Simulation summary

amorphous SiO<sub>2</sub> surface with 4.1 F atoms per nm², reaction F* + Hf(MeCp)2Me(OMe) → Me* + Hf(MeCp)2F(OMe) (Hf(MeCp)2Me(OMe) = methoxo(methyl)bis(methylcyclopentadienyl)hafnium), 1.45 nm² cell; HSE06-D3(BJ)//r2SCAN+rVV10 (remark: not checked against measurements; one patch of a glass that a learned potential made; the slab has a lower form); final-state energy with products adsorbed, relative to reactants at infinite separation: -1.51 eV; net reaction energy with reactants and products at infinite separation: -0.76 eV; desorption energy of the gaseous by-product: 0.75 eV
bare (001) face of TiSi<sub>2</sub> in the C54 structure (Strukturbericht notation), reaction Ru(C6H6)(chd) → Ru(C6H6)* + chd* (Ru(C6H6)(chd) = (benzene)(1,3-cyclohexadiene)ruthenium), 1.57 nm² cell; optB88-vdW//r2SCAN+rVV10 (remark: not checked against measurements; the slab has a lower form); final-state energy with products adsorbed, relative to reactants at infinite separation: -4.18 eV